First-principles data

CCSD(T)//ωB97X-D3(BJ) run on CF3⁻ formation from CF3CHFCF3 by gas-phase DEA with loss of neutral CF3CHF, parent molecule: 1,1,1,2,3,3,3-heptafluoropropane (remark: not checked against measurements) finished: thermochemical threshold at 0 K = 2.25 eV
RPBE-D3//r2SCAN+rVV10 run on CF2 on Si(111) terminated by one OH group per surface Si atom, coverage 0.87 per nm², reacted: its C on 2 Si, inserted into a surface bond, and in the surface 1 Si-Si bond opened (remark: not checked against measurements; an idealized termination; other products may be lower) finished: reaction energy for chemisorption from the gas, with reaction at the surface (negative = exothermic) = -1.03 eV
TASK run on O vacancy near the interface of HfO2/SiO2 on Si(001) (model 2), amorphous SiO2 at its second interface with HfO2 (interface 3), 1.6 Å into the SiO2, site with 1 bonds to Hf and 2 to Si (remark: one site in one model; shallow levels aren't counted) finished: stable defect charge state q from VBM to CBM of Si = 0.00 e
RPBE on r2SCAN+rVV10 geometries run on a shorted capacitor of polar (Pca21) Hf0.5Zr0.5O2 (001) between O-ended RuO2(100) electrodes, 8 cation planes thick, ordered alloy, rutile RuO2 strained to fit the film, abrupt single-domain model, polarization counted from cubic fluorite, with 1/2 H added for each outermost cation at its top interface, polarized away from the top interface (remark: not checked against measurements; sensitive to spin) finished: E⊥ in the film (normal to the film plane, negative if opposing P) = -5.7 MV/cm